Calculated properties

Within PET-MAD-S 1.6 (machine-learned potential), Ba4SrZr5O15 (barium strontium zirconium oxide) [Cmmm] ((001) biaxial strain, ε = +1.5%) is found to have an energy relative to the unstrained cell of 6.880 meV/atom and a mean in-plane stress, positive in tension of 4.857 GPa.
spinel CdIn2Se4 [Fd-3m] (uniaxially strained by +2.4% along [111]) was studied in DFT (PBE), where its energy relative to the unstrained cell equals 3.213 meV/atom and its uniaxial stress, positive in tension equals 1.638 GPa.
Within MACE-MPA-0 (machine-learned potential), MgZnO2 [R-3m] (+2.4% uniaxial strain along [0001], other dimensions held) is found to have an energy relative to the unstrained cell of 5.191 meV/atom and a uniaxial stress, positive in tension of 6.895 GPa.
Within r2SCAN meta-GGA, Co4GeSi3 [R3] (-0.75% biaxial strain in the (0001) plane) is found to have an energy relative to the unstrained cell of 1.665 meV/atom and a mean in-plane stress, positive in tension of -3.239 GPa.
Nb3AsP2 [C2] (+1.6% biaxial strain in the (001) plane, other dimensions held) was studied in r2SCAN meta-GGA, where its energy relative to the unstrained cell equals 11.04 meV/atom and its mean in-plane stress, positive in tension equals 6.719 GPa.
MoGeSi [I4mm] (+1.5% equibiaxial strain in (001), other strain components zero) was studied in PET-OMat-S (machine-learned potential), where its energy relative to the unstrained cell equals 8.397 meV/atom and its mean in-plane stress, positive in tension equals 6.082 GPa.
SnGeO4 [Cmmm] (uniaxially strained by +0.8% along [100]) was studied in rigid-ion Morse (force field), where its energy relative to the unstrained cell equals 0.785 meV/atom and its uniaxial stress, positive in tension equals 2.942 GPa.
Within DFT (PBEsol), HgZnAl6 [P4/mmm] (+2.4% biaxial strain in the (110) plane) (remark: doubtful) is found to have an energy relative to the unstrained cell of 5.255 meV/atom.
w-BN [P63mc] (+2% uniaxial strain along [1-100], other dimensions held) was studied in DFT-LDA, where its energy relative to the unstrained cell equals 6.681 meV/atom and its uniaxial stress, positive in tension equals 18.70 GPa.
Within MACE-MPA-0 (machine-learned potential), Zn7S4Se3 [R3m] (-2.4% biaxial strain in the (0001) plane) is found to have an energy relative to the unstrained cell of 10.91 meV/atom and a mean in-plane stress, positive in tension of -3.481 GPa.
Within GFN1-xTB (tight binding), 2H-WSe2 ((0001) biaxial strain, ε = -1%) is found to have an energy relative to the unstrained cell of 2.411 meV/atom and a mean in-plane stress, positive in tension of -2.103 GPa.
Within MACE-MPA-0 (machine-learned potential), Fe3Co2Ni7 [Pmmm] (-3% biaxial strain in the (001) plane, other dimensions held) is found to have an energy relative to the unstrained cell of 31.02 meV/atom and a mean in-plane stress, positive in tension of -16.32 GPa.
Ti3W2Al11 intermetallic [P4mm] (uniaxially strained by -0.8% along [110]) was studied in PET-OMat-S (machine-learned potential), where its energy relative to the unstrained cell equals 0.723 meV/atom and its uniaxial stress, positive in tension equals -1.876 GPa.
Within r2SCAN+D3(BJ), Ti2Sn2S5Se3 [Pm] (uniaxially strained by -0.8% along [100]) is found to have an energy relative to the unstrained cell of 0.412 meV/atom and a uniaxial stress, positive in tension of -0.790 GPa.
Within PBE+D3(BJ), beta-InSe [P63/mmc] (-0.8% biaxial strain in the (0001) plane) is found to have an energy relative to the unstrained cell of 0.926 meV/atom and a mean in-plane stress, positive in tension of -0.620 GPa.
Within CHGNet 0.3.0+D3(BJ) (machine-learned potential), HfTiS4 (hafnium titanium sulfide) [P2/m] (shear strain of +2.25% between the [010] and [001] directions) is found to have an energy relative to the unstrained cell of 1.217 meV/atom and a shear stress of 0.843 GPa.
A sheet of GaS (gallium sulfide) (ε_biax = +2.4% in plane) was studied in DFT (PBE), where its energy relative to the unstrained cell equals 8.888 meV/atom and its mean in-plane stress, positive in tension equals 2.105 N/m.
Within MACE-MPA-0 (machine-learned potential), BiNiO3 [R3c] (+0.8% biaxial strain in the (0001) plane) (remark: doubtful: it relaxed to a cell whose proportions differ from the given one's by over 8%) is found to have an energy relative to the unstrained cell of 1.324 meV/atom and a mean in-plane stress, positive in tension of 2.096 GPa.
Within SevenNet-l3i5 (machine-learned potential), PbS2 (lead sulfide) [I4/mcm] ((100) biaxial strain, ε = -0.5%) is found to have an energy relative to the unstrained cell of 0.201 meV/atom and a mean in-plane stress, positive in tension of -0.268 GPa.
Within PET-OMat-S (machine-learned potential), RuIrCo intermetallic [P3m1] (+2% strain along [11-20], no Poisson relaxation) is found to have an energy relative to the unstrained cell of 7.816 meV/atom and a uniaxial stress, positive in tension of 9.175 GPa.
WMo3S8 [Imm2] (-1.5% biaxial strain in the (010) plane) was studied in optB86b-vdW (remark: doubtful: it includes the strain energy of another functional's geometry), where its energy relative to the unstrained cell equals 13.23 meV/atom.
A sheet of Pt3TeS2Se3 (ε_biax = -2% in plane) was studied in MACE-MPA-0 (machine-learned potential), where its energy relative to the unstrained cell equals 8.101 meV/atom and its mean in-plane stress, positive in tension equals -1.682 N/m.
Al2PSb [P3m1] (uniaxially strained by -0.5% along [11-20]) was studied in PET-OMAD-S+D3(BJ) (machine-learned potential), where its energy relative to the unstrained cell equals 0.148 meV/atom and its uniaxial stress, positive in tension equals -0.409 GPa.
Within PET-OMAD-S+D3(BJ) (machine-learned potential), BaPbZr2O6 [Amm2] (-1% biaxial strain in the (100) plane) is found to have an energy relative to the unstrained cell of 2.980 meV/atom and a mean in-plane stress, positive in tension of -3.417 GPa.